Hf5ZrRu6 in Cmmm, neutral Zr-on-Hf antisite (site 3 of 3), 36-atom cell by HISS => average DOS within approximately ±0.4 eV of the Fermi level 0.126 states/eV per atom
Ti3Rh3Pt3CuPd2 in P-1 by PET-OMat-S (machine-learned potential) => speed of sound (shear waves, polycrystal) 2.894 km s⁻¹, Debye temperature from elastic constants 392.9 K
monoclinic Fr2Na3Br5 in C2/m, #12, neutral O interstitial, 30-atom host supercell by DFT-PBEsol => net spin magnetisation per cell 2 μ_B, largest single-site spin moment (m_max) 1.332 μ_B
hexagonal BaMg6Zn4 in P-6m2, #187 by DFT-PBEsol (remark: doubtful) => average DOS within approximately ±0.4 eV of the Fermi level 0.399 states/eV per atom
tetragonal Y2PdIn8 in P4/mmm, #123, Ga atom occupying an In lattice site (site 1 of 3), 1 out of 24 by DFT-r2SCAN => lattice parameter a 4.654 Å, c 11.96 Å, mean dopant-site bond length (CN = 12) 3.228 Å, volume change per atom -0.861 %
wolframite-type ZnMoO4, Br atom occupying an O lattice site (2-fold site), 1 out of 16 by DFT-r2SCAN (remark: doubtful: it relaxed to a cell whose proportions differ from the given one's by over 8%) => net spin magnetisation per cell 1 μ_B, largest single-site spin moment (m_max) 0.479 μ_B
monoclinic ordered Hf0.4Zr0.6Se0.8Te1.2 in Cm, #8, two-dimensional crystal, 1-layer by rVV10 => cleavage energy 0.39 J m⁻²
tetragonal SrNi2Si2 in I4/mmm, #139 by rMS-RPBEl => average DOS within approximately ±0.2 eV of the Fermi level 0.571 states/eV per atom
monoclinic Sc6Se2S3 in C2/m, #12 by DFT-PBEsol => theoretical Eg 0.00 eV
trigonal Sc3Ru2In3 in P31m, #157, neutral Sc monovacancy, 24-atom host supercell by DFT-HSE06 => average DOS within approximately ±0.4 eV of the Fermi level 0.528 states/eV per atom
CrPtNi3 in C2/m by DFT-r2SCAN => V/N 11.6 Å³/atom
MnFe2Si in Fm-3m, Sb substituting for Mn, 1 in 8 by DFT-PBEsol => average DOS within approximately ±0.4 eV of the Fermi level 0.753 states/eV per atom, spin polarization ratio near the Fermi energy 81.80 %, net spin magnetisation per cell 22 μ_B, largest single-site spin moment (m_max) 2.544 μ_B
rhombohedral Bi2Te3 in R-3m, As substituting for Te (3-fold site), 1 in 21 by r²SCAN+D3(BJ) => lattice parameter a 4.374 Å, c 31.22 Å, mean dopant-site bond length (CN = 3) 2.817 Å, volume change per atom -2.112 %
trigonal ordered SnS1.6Se0.4 in P-3m1, #164, neutral Se antisite on the S site (site 1 of 4), 45-site supercell, all Δμ = 0 relative to the elemental phases by SCAN+rVV10 (remark: doubtful: it includes the strain energy of another functional's geometry) => formation energy E_f 0.27 eV
tetragonal ordered Ge0.8Si0.2 in I4_1/amd, #141, neutral Si monovacancy, in the silicon-rich limit, using a cell of 50 atoms by DFT-r2SCAN (remark: doubtful) => formation energy E_f 3.06 eV
LaZn2GaGe in Imm2 by r²SCAN+SOC => V/N 19.6 Å³/atom